Relaxed structures from a DFT study of these cases:
- H2 adsorbed on a full inhibitor layer of acetic acid (bound by AcOH + OH* → C2H3O2* + H2O; 4.1 per nm²) on amorphous MoO3 with 4.1 OH per nm² (a model of molybdenum's native oxide)
- the reaction C2H3O2* + H2 → AcOH + H* at a full inhibitor layer of acetic acid (bound by AcOH + OH* → C2H3O2* + H2O; 4.1 per nm²) on amorphous MoO3 with 4.1 OH per nm² (a model of molybdenum's native oxide)

They can include metastable forms and reference structures, such as a clean host or a free molecule. Learned potentials proposed many of the starting structures, and made any amorphous part.

A slab (C12H20Mo24O81), relaxed in r2SCAN+rVV10 with the first 43 atoms held:
137
Lattice="13 0 0 -6.5 11.2583 0 0 0 30" pbc="T T F"
O -2.151 4.494 6
O -0.95 9.185 7.229
O 8.567 1.091 7.396
Mo -2.117 4.834 7.626
O -1.539 6.527 7.747
O 6.435 5.624 7.984
O 9.152 5.327 8.115
O -0.499 4.087 8.322
O 10.257 3.019 8.43
O 5.813 8.746 8.506
O 2.169 2.164 8.592
O 3.189 4.625 8.637
Mo -1.074 8.255 8.609
O 0.763 7.199 8.722
Mo 8.963 1.84 8.828
O 2.924 8.847 8.979
O 7.749 3.328 9.081
Mo 7.602 5.463 9.164
O -2.623 8.65 9.317
O 4.824 2.537 9.488
Mo 2.947 3.269 9.6
O 0.022 9.267 9.84
O 9.829 0.616 9.915
O -0.38 1.605 9.937
O 7.693 7.056 9.885
Mo 1.635 8.255 9.87
Mo -0.291 3.282 9.985
O -5.095 9.765 10.029
O 7.378 1.193 10.089
Mo 6.277 8.704 10.109
O -2.503 11.09 10.23
Mo 6.331 2.698 10.397
O 1.331 3.843 10.587
O 6.424 4.612 10.554
O -1.199 6.78 10.633
O 5.244 7.024 10.683
O 5.21 9.742 10.908
Mo -3.538 9.984 10.949
O 9.081 5.018 10.977
O -1.529 3.874 11.064
O 2.178 7.141 11.236
O 3.85 4.557 11.278
O 2.118 9.838 11.312
O 2.958 2.059 11.451
Mo 9.026 0.249 11.636
O 9.112 2.43 11.598
Mo 4.925 5.752 11.904
O -2.682 8.613 12.047
O 5.982 2.465 12.053
Mo 9.695 3.992 12.233
Mo -1.536 7.214 12.236
O -4.102 10.89 12.335
O 6.992 8.189 12.552
O 10.303 0.199 12.712
O 7.547 0.55 12.841
O 0.059 7.709 12.914
O -2.216 5.782 12.973
O 6.113 5.11 13.132
O 3.911 6.674 13.059
Mo 2.773 1.78 13.155
Mo 1.996 7.206 13.228
O 0.846 1.906 13.304
O 11.158 3.043 13.376
O 4.501 0.867 13.5
O 8.612 4.204 13.581
O 3.235 3.269 13.771
Mo 6.236 1.166 13.962
O 1.591 5.844 14.143
Mo 7.312 8.292 14.245
O 2.302 8.509 14.264
Mo -0.586 2.348 14.419
O -4.117 8.856 14.405
O 6.544 2.788 14.627
O 7.657 6.481 14.78
Mo 6.975 4.764 14.894
O 6.476 9.914 14.852
O 6.429 0.133 15.28
O 12.138 0.785 15.272
O 2.56 1.114 15.265
O 5.517 7.637 15.289
O 0.095 3.503 15.433
O 5.588 4.972 15.815
H 3.429 6.361 15.948
O 10.514 2.768 15.959
O -2.186 5.555 15.978
H -0.223 7.202 16.095
C 4.715 8.063 16.143
O 8.149 4.253 16.24
H 0.778 5.834 16.647
C 3.599 7.194 16.623
Mo 6.253 10.636 16.553
O 4.807 9.207 16.721
C -1.283 5.529 16.845
H 2.703 7.796 16.754
O -3.009 8.134 16.805
C -0.112 6.433 16.855
Mo 2.446 1.551 16.961
O 2.437 3.218 17.017
O -5.37 9.656 17.043
Mo 9.82 3.868 17.063
O 0.718 0.93 17.223
O 4.549 1.426 17.286
O -2.863 10.74 17.361
C 4.688 0.196 17.537
O 11.065 0.358 17.493
H 3.896 6.797 17.598
H -0.325 9.953 17.574
O -1.415 4.642 17.787
H -0.012 6.874 17.848
H 6.758 0.349 17.927
H 6.308 5.45 18.026
C -0.55 10.897 18.067
O 9.208 5.774 18.171
Mo -3.602 8.904 18.169
O 9.444 2.974 18.453
C 8.165 6.269 18.599
C 4.807 11.14 18.645
O 5.827 10.396 18.73
O 8.067 7.56 18.794
C 6.943 5.476 18.918
O 2.54 1.277 19.068
H -0.698 10.689 19.131
H 7.216 4.452 19.162
O -2.345 8.711 19.28
O -4.433 10.392 19.505
H 6.382 5.947 19.722
H 3.022 10.826 19.693
C 10.429 0.169 19.805
C 2.032 0.353 19.784
H 10.13 1.216 19.79
H 4.422 11.153 20.734
H 0.474 1.376 20.761
H 6.282 8.792 20.833
C 1.348 0.786 21.044
H 6.105 8.516 21.501
H 2.007 1.443 21.611
H -5.455 11.188 21.638

A slab (C12H20Mo24O81), relaxed in r2SCAN+rVV10 with the first 43 atoms held:
137
Lattice="13 0 0 -6.5 11.2583 0 0 0 30" pbc="T T F"
O -2.151 4.494 6
O -0.95 9.185 7.229
O 8.567 1.091 7.396
Mo -2.117 4.834 7.626
O -1.539 6.527 7.747
O 6.435 5.624 7.984
O 9.152 5.327 8.115
O -0.499 4.087 8.322
O 10.257 3.019 8.43
O 5.813 8.746 8.506
O 2.169 2.164 8.592
O 3.189 4.625 8.637
Mo -1.074 8.255 8.609
O 0.763 7.199 8.722
Mo 8.963 1.84 8.828
O 2.924 8.847 8.979
O 7.749 3.328 9.081
Mo 7.602 5.463 9.164
O -2.623 8.65 9.317
O 4.824 2.537 9.488
Mo 2.947 3.269 9.6
O 0.022 9.267 9.84
O 9.829 0.616 9.915
O -0.38 1.605 9.937
O 7.693 7.056 9.885
Mo 1.635 8.255 9.87
Mo -0.291 3.282 9.985
O -5.095 9.765 10.029
O 7.378 1.193 10.089
Mo 6.277 8.704 10.109
O -2.503 11.09 10.23
Mo 6.331 2.698 10.397
O 1.331 3.843 10.587
O 6.424 4.612 10.554
O -1.199 6.78 10.633
O 5.244 7.024 10.683
O 5.21 9.742 10.908
Mo -3.538 9.984 10.949
O 9.081 5.018 10.977
O -1.529 3.874 11.064
O 2.178 7.141 11.236
O 3.85 4.557 11.278
O 2.118 9.838 11.312
O 3.044 2.047 11.448
Mo 9.047 0.247 11.632
O 9.121 2.436 11.645
Mo 4.892 5.768 11.906
O -2.73 8.573 12.026
O 5.967 2.452 12.052
Mo 9.679 4.021 12.26
Mo -1.533 7.209 12.252
O -4.072 10.875 12.361
O 6.977 8.332 12.643
O 10.328 0.193 12.705
O 7.554 0.562 12.796
O 0.089 7.764 12.827
O -2.151 5.717 12.935
Mo 2.82 1.706 13.132
O 0.855 1.798 13.072
O 6.083 5.08 13.074
O 3.899 6.691 13.078
Mo 1.978 7.263 13.231
O 11.139 3.077 13.444
O 4.536 0.841 13.583
O 8.588 4.288 13.59
O 3.171 3.195 13.822
Mo 6.295 1.204 13.947
Mo -0.486 2.301 14.225
O 1.56 5.937 14.192
O 2.324 8.585 14.231
Mo 7.078 8.411 14.355
O 6.557 2.83 14.61
O 7.442 6.56 14.718
O 6.076 9.961 14.742
O -2.014 7.732 14.763
O -4.349 8.935 14.807
Mo 6.864 4.823 14.882
O 11.966 0.919 15.227
O 2.359 0.952 15.167
O 6.621 0.195 15.255
O 0.246 3.395 15.271
O 5.388 7.667 15.449
O 5.422 4.983 15.72
O 9.608 2.285 15.864
H 3.293 6.359 15.997
C 4.491 8.119 16.201
O -2.178 10.148 16.194
O 7.996 4.42 16.273
O -2.046 4.883 16.34
Mo -2.556 8.21 16.3
Mo 5.935 10.713 16.499
H 0.4 5.654 16.691
C 3.408 7.206 16.667
O 4.474 9.306 16.683
H 2.479 7.76 16.779
Mo 2.302 1.182 16.909
O -3.966 7.022 16.851
O 7.277 9.749 16.9
C -1.583 10.987 16.976
O 4.419 0.871 17.105
Mo 9.416 3.419 17.088
O 0.499 0.987 17.175
C -1.273 4.484 17.248
O 2.567 2.79 17.286
O -1.292 7.762 17.306
H 0.196 9.843 17.285
C 0.047 5.081 17.544
O 10.867 0.483 17.551
H 3.71 6.827 17.649
H 0.757 4.297 17.798
H 6.532 6.37 17.849
C -0.393 10.608 17.78
C 8.609 6.407 17.945
H 6.702 0.24 17.973
O -1.72 3.515 17.985
H 7.164 7.946 18.343
O -3.413 9.11 18.324
O 8.691 2.597 18.378
O 9.204 5.452 18.426
H -0.074 5.742 18.406
C 7.29 6.872 18.462
O 2.493 0.007 18.551
C 11.192 0.039 18.696
H -0.76 10.211 18.732
O 5.632 10.449 18.713
C -3.886 10.051 18.974
H 7.161 6.553 19.493
H 9.456 0.586 19.774
H 4.687 1.493 19.84
C 10.533 0.536 19.927
H 10.867 1.563 20.092
H -5.475 9.845 20.325
C -4.382 9.832 20.37
H 4.988 1.438 20.517
H -4.039 8.876 20.755
H 4.293 11.175 20.781
H -4.072 10.652 21.015

A slab (C12H18Mo24O81), relaxed in r2SCAN+rVV10 with the first 43 atoms held:
135
Lattice="13 0 0 -6.5 11.2583 0 0 0 30" pbc="T T F"
O -2.151 4.494 6
O -0.95 9.185 7.229
O 8.567 1.091 7.396
Mo -2.117 4.834 7.626
O -1.539 6.527 7.747
O 6.435 5.624 7.984
O 9.152 5.327 8.115
O -0.499 4.087 8.322
O 10.257 3.019 8.43
O 5.813 8.746 8.506
O 2.169 2.164 8.592
O 3.189 4.625 8.637
Mo -1.074 8.255 8.609
O 0.763 7.199 8.722
Mo 8.963 1.84 8.828
O 2.924 8.847 8.979
O 7.749 3.328 9.081
Mo 7.602 5.463 9.164
O -2.623 8.65 9.317
O 4.824 2.537 9.488
Mo 2.947 3.269 9.6
O 0.022 9.267 9.84
O 9.829 0.616 9.915
O -0.38 1.605 9.937
O 7.693 7.056 9.885
Mo 1.635 8.255 9.87
Mo -0.291 3.282 9.985
O -5.095 9.765 10.029
O 7.378 1.193 10.089
Mo 6.277 8.704 10.109
O -2.503 11.09 10.23
Mo 6.331 2.698 10.397
O 1.331 3.843 10.587
O 6.424 4.612 10.554
O -1.199 6.78 10.633
O 5.244 7.024 10.683
O 5.21 9.742 10.908
Mo -3.538 9.984 10.949
O 9.081 5.018 10.977
O -1.529 3.874 11.064
O 2.178 7.141 11.236
O 3.85 4.557 11.278
O 2.118 9.838 11.312
O 2.973 2.063 11.481
Mo 9.044 0.244 11.63
O 9.134 2.426 11.592
Mo 4.912 5.754 11.909
O -2.709 8.591 12.042
O 5.965 2.461 12.051
Mo 9.7 3.995 12.223
Mo -1.531 7.212 12.251
O -4.095 10.885 12.346
O 7.055 8.238 12.582
O 10.306 0.194 12.725
O 7.54 0.566 12.77
O 0.092 7.749 12.841
O -2.181 5.74 12.945
O 6.065 5.065 13.138
O 3.909 6.687 13.06
Mo 2.766 1.745 13.177
Mo 1.984 7.251 13.229
O 0.83 1.949 13.264
O 11.188 3.101 13.371
O 4.515 0.835 13.553
O 8.607 4.204 13.562
O 3.238 3.208 13.846
Mo 6.262 1.174 13.923
O 1.585 5.912 14.178
O 2.336 8.565 14.238
Mo 7.153 8.323 14.297
Mo -0.561 2.416 14.406
O 6.553 2.787 14.616
O 7.569 6.471 14.706
O 6.142 9.842 14.681
O -4.286 8.857 14.775
Mo 6.972 4.748 14.883
O -1.954 7.714 14.853
O 6.601 0.141 15.212
O 12.086 0.804 15.176
O 2.409 0.947 15.182
O 0.167 3.55 15.412
O 5.481 7.55 15.374
O 10.618 2.85 15.922
O 5.639 4.925 15.886
H 3.388 6.266 15.944
O 8.252 4.275 16.164
C 4.609 8.008 16.152
O -2.138 10.155 16.229
Mo -2.503 8.237 16.37
Mo 6.023 10.661 16.429
C 3.51 7.112 16.613
H 2.588 7.68 16.712
O 4.635 9.18 16.666
O -5.533 9.838 16.793
Mo 2.314 1.183 16.925
O -3.866 6.934 16.889
C -1.535 11.013 16.997
O 4.465 0.888 17.122
Mo 9.785 3.736 17.134
H 0.863 5.299 17.087
O 0.522 1 17.159
O 2.583 2.792 17.285
H 0.251 9.869 17.29
O -1.238 7.804 17.378
O 10.916 0.367 17.482
H 3.792 6.732 17.6
O -1.668 4.773 17.669
C -0.332 10.638 17.785
C 8.524 6.442 17.938
H 6.466 6.61 17.916
H 6.766 0.271 17.957
C 0.607 5.202 18.145
H 7.262 8.17 18.208
O 9.304 2.605 18.274
C -0.559 4.274 18.266
O -3.394 9.11 18.346
O 8.875 5.364 18.42
C 7.292 7.112 18.435
H 0.328 6.192 18.507
O 2.545 0.015 18.58
O 5.771 10.403 18.618
C 4.791 11.212 18.621
H 1.453 4.799 18.693
H -0.681 10.252 18.748
O -0.563 3.209 18.833
C -3.845 10.064 19.001
H 7.173 6.918 19.499
H 9.589 0.502 19.757
C 10.668 0.426 19.877
H 11.043 1.437 20.054
C -4.327 9.846 20.402
H -5.42 9.853 20.363
H 4.438 11.033 20.705
H -3.976 8.894 20.79
H -4.019 10.671 21.042

A slab (C12H18Mo24O81), relaxed in r2SCAN+rVV10 with the first 43 atoms held:
135
Lattice="13 0 0 -6.5 11.2583 0 0 0 30" pbc="T T F"
O -2.151 4.494 6
O -0.95 9.185 7.229
O 8.567 1.091 7.396
Mo -2.117 4.834 7.626
O -1.539 6.527 7.747
O 6.435 5.624 7.984
O 9.152 5.327 8.115
O -0.499 4.087 8.322
O 10.257 3.019 8.43
O 5.813 8.746 8.506
O 2.169 2.164 8.592
O 3.189 4.625 8.637
Mo -1.074 8.255 8.609
O 0.763 7.199 8.722
Mo 8.963 1.84 8.828
O 2.924 8.847 8.979
O 7.749 3.328 9.081
Mo 7.602 5.463 9.164
O -2.623 8.65 9.317
O 4.824 2.537 9.488
Mo 2.947 3.269 9.6
O 0.022 9.267 9.84
O 9.829 0.616 9.915
O -0.38 1.605 9.937
O 7.693 7.056 9.885
Mo 1.635 8.255 9.87
Mo -0.291 3.282 9.985
O -5.095 9.765 10.029
O 7.378 1.193 10.089
Mo 6.277 8.704 10.109
O -2.503 11.09 10.23
Mo 6.331 2.698 10.397
O 1.331 3.843 10.587
O 6.424 4.612 10.554
O -1.199 6.78 10.633
O 5.244 7.024 10.683
O 5.21 9.742 10.908
Mo -3.538 9.984 10.949
O 9.081 5.018 10.977
O -1.529 3.874 11.064
O 2.178 7.141 11.236
O 3.85 4.557 11.278
O 2.118 9.838 11.312
O 2.961 2.058 11.449
Mo 9.026 0.249 11.636
O 9.11 2.431 11.6
Mo 4.925 5.752 11.904
O -2.682 8.613 12.047
O 5.982 2.465 12.053
Mo 9.694 3.993 12.234
Mo -1.536 7.215 12.236
O -4.101 10.89 12.335
O 6.991 8.196 12.555
O 10.304 0.198 12.711
O 7.547 0.549 12.842
O 0.06 7.71 12.913
O -2.215 5.782 12.975
O 6.113 5.111 13.129
O 3.91 6.674 13.06
Mo 2.779 1.781 13.154
Mo 1.997 7.208 13.229
O 0.851 1.905 13.3
O 11.154 3.038 13.378
O 4.503 0.866 13.5
O 8.611 4.209 13.582
O 3.239 3.271 13.768
Mo 6.238 1.167 13.963
O 1.589 5.849 14.147
Mo 7.312 8.296 14.248
O 2.302 8.515 14.26
Mo -0.584 2.343 14.413
O -4.115 8.854 14.408
O 6.544 2.79 14.628
O 7.651 6.484 14.78
Mo 6.97 4.767 14.895
O 6.484 9.919 14.864
O 6.43 0.135 15.282
O 12.133 0.788 15.271
O 2.564 1.119 15.264
O 5.513 7.646 15.291
O 0.086 3.498 15.434
O 5.577 4.975 15.807
O 10.485 2.76 15.968
O -2.192 5.549 15.983
H 3.431 6.369 15.957
H -0.2 7.162 16.069
C 4.717 8.072 16.15
O 8.138 4.262 16.247
C 3.594 7.209 16.626
Mo 6.26 10.643 16.563
H 0.782 5.816 16.707
H 2.697 7.813 16.737
O 4.817 9.211 16.736
C -1.287 5.518 16.848
O -3.007 8.141 16.813
C -0.115 6.42 16.86
Mo 2.449 1.565 16.957
O 2.438 3.232 17.004
Mo 9.808 3.868 17.071
O -5.362 9.67 17.057
O 0.721 0.944 17.218
O 4.55 1.44 17.284
O -2.852 10.749 17.364
C 4.695 0.211 17.539
O 11.072 0.366 17.499
H 3.875 6.823 17.61
H -0.311 9.976 17.589
O -1.421 4.632 17.79
H -0.05 6.9 17.838
H 6.764 0.378 17.931
H 6.293 5.519 18.019
C -0.541 10.922 18.075
O 9.208 5.781 18.177
Mo -3.588 8.915 18.179
O 9.425 2.981 18.463
C 8.168 6.284 18.604
O 5.836 10.413 18.742
C 4.816 11.155 18.654
O 8.083 7.574 18.812
C 6.934 5.503 18.906
O 2.54 1.293 19.063
H 7.189 4.466 19.115
H -0.69 10.722 19.14
O -2.324 8.722 19.282
O -4.41 10.407 19.515
H 6.387 5.957 19.729
H 3.036 10.835 19.708
C 10.436 0.189 19.811
C 2.039 0.369 19.784
H 10.126 1.233 19.784
H 4.433 11.19 20.743
H 0.518 1.451 20.764
C 1.351 0.803 21.041
H 2.036 1.404 21.64
H -5.505 11.205 21.605

A slab (C10H16Mo24O79), relaxed in r2SCAN+rVV10 with the first 43 atoms held:
129
Lattice="13 0 0 -6.5 11.2583 0 0 0 30" pbc="T T F"
O -2.151 4.494 6
O -0.95 9.185 7.229
O 8.567 1.091 7.396
Mo -2.117 4.834 7.626
O -1.539 6.527 7.747
O 6.435 5.624 7.984
O 9.152 5.327 8.115
O -0.499 4.087 8.322
O 10.257 3.019 8.43
O 5.813 8.746 8.506
O 2.169 2.164 8.592
O 3.189 4.625 8.637
Mo -1.074 8.255 8.609
O 0.763 7.199 8.722
Mo 8.963 1.84 8.828
O 2.924 8.847 8.979
O 7.749 3.328 9.081
Mo 7.602 5.463 9.164
O -2.623 8.65 9.317
O 4.824 2.537 9.488
Mo 2.947 3.269 9.6
O 0.022 9.267 9.84
O 9.829 0.616 9.915
O -0.38 1.605 9.937
O 7.693 7.056 9.885
Mo 1.635 8.255 9.87
Mo -0.291 3.282 9.985
O -5.095 9.765 10.029
O 7.378 1.193 10.089
Mo 6.277 8.704 10.109
O -2.503 11.09 10.23
Mo 6.331 2.698 10.397
O 1.331 3.843 10.587
O 6.424 4.612 10.554
O -1.199 6.78 10.633
O 5.244 7.024 10.683
O 5.21 9.742 10.908
Mo -3.538 9.984 10.949
O 9.081 5.018 10.977
O -1.529 3.874 11.064
O 2.178 7.141 11.236
O 3.85 4.557 11.278
O 2.118 9.838 11.312
O 2.989 2.049 11.461
Mo 9.041 0.247 11.635
O 9.112 2.442 11.675
Mo 4.892 5.771 11.914
O 5.964 2.454 12.049
O -2.76 8.548 11.982
Mo 9.676 4.034 12.272
Mo -1.531 7.216 12.253
O -4.076 10.861 12.372
O 10.325 0.187 12.703
O 0.116 7.824 12.725
O 7.555 0.547 12.825
O 7.017 8.244 12.827
O -2.122 5.697 12.911
Mo 2.798 1.693 13.143
O 6.105 5.153 13.13
O 3.859 6.657 13.059
Mo 1.935 7.262 13.208
O 0.864 1.731 13.268
O 4.528 0.817 13.528
O 11.116 3.079 13.482
O 8.582 4.337 13.599
O 3.185 3.167 13.846
Mo 6.268 1.189 13.947
O 1.485 5.928 14.143
O 2.297 8.576 14.218
Mo -0.552 2.292 14.34
O -1.836 7.774 14.457
Mo 7.113 8.428 14.524
O 6.537 2.822 14.582
O 6.168 10.093 14.673
Mo 6.856 4.818 14.92
O -4.261 8.873 14.92
O 7.408 6.564 14.974
O 5.194 7.725 15.239
O 6.537 0.204 15.289
O 2.566 0.904 15.283
O 11.791 0.949 15.298
O 0.138 3.384 15.418
O 5.416 4.916 15.761
H 3.211 6.289 15.945
C 4.281 8.141 15.991
H -3.511 6.763 16.062
Mo -2.377 8.034 16.062
O 8.017 4.26 16.287
O 4.187 9.365 16.384
O -2.196 10.046 16.354
Mo 5.821 10.559 16.471
C 3.307 7.174 16.567
H 2.347 7.654 16.731
O 6.806 9.168 16.802
Mo 2.465 0.8 17.009
O -1.219 7.32 17.047
O 0.603 0.517 17.117
O 10.603 4.028 17.065
H 0.295 9.622 17.143
C -1.499 10.771 17.147
O 4.52 0.641 17.447
H 3.722 6.866 17.533
O 10.865 0.472 17.553
O 2.537 2.344 17.646
H 0.086 4.618 17.653
O -3.643 8.395 17.798
C -0.245 10.309 17.787
H 0.079 2.896 17.965
Mo 8.69 3.775 17.963
H 0.367 11.174 18.037
C -1.792 3.796 18.166
O 8.023 2.26 18.309
C -0.327 3.853 18.306
O -4.025 10.535 18.377
C -4.111 9.259 18.562
H -0.523 9.786 18.709
O 5.356 10.185 18.669
C 4.513 11.12 18.666
O 8.038 4.912 19.024
O 10.446 3.504 19.149
H -0.054 4.006 19.347
H 9.187 0.39 19.59
H 7.139 9.068 19.696
C -4.802 8.831 19.812
C 10.235 0.261 19.863
H 8.324 7.763 19.97
H 10.586 1.239 20.2
H -4.428 9.407 20.658
H 3.854 10.786 20.656
